{"formula": "(101)-oriented alpha-cristobalite SiO2 with 4.9 Q3 Si-OH surface sites per nm²", "case": "band of the rock of CH3 bonded to N (mixed with the antisymmetric N-C stretch of CH3 bonded to N; the 2nd highest in wavenumber of 3 such; one mode per cell) at the reacting site before the step O-Hf(C5H5)(NMe2)(OH)* + H2O → O-Hf(C5H5)(OH)2* + HNMe2 (earlier: HfCp(NMe2)3 binds at O-H and loses NMe2 as HNMe2, then H2O replaces the grafted group's NMe2 with OH, releasing HNMe2), 1.6 nm² cell", "xc": "PBEsol", "remark": "such values missed their lab check in r2SCAN+rVV10", "band position (harmonic approximation) [1/cm]": 1106}
{"formula": "bilayer of a-HfO2 on top of a-In3GaZn2O8", "case": "Zn atom (bonded to 4 O at 1.90 to 2.12 Å; 4.0 Å from the defect's centre; 2.1 Å into the amorphous In3GaZn2O8 from the interface) at an O vacancy with added 2 H (charge +4; 0.7 Å into the amorphous HfO2 from the interface) in a stack", "xc": "r2SCAN ΔSCF on HSE06 geometries", "remark": "atoms' shifts narrowly missed their lab check; one small model of the interface; includes a wider rearrangement of the stack; the passivant doesn't stay bonded at the defect", "core-level shift (CLS) of Zn 2p from its mean binding energy inside the pristine (defect-free) amorphous In3GaZn2O8 [eV]": 0.56}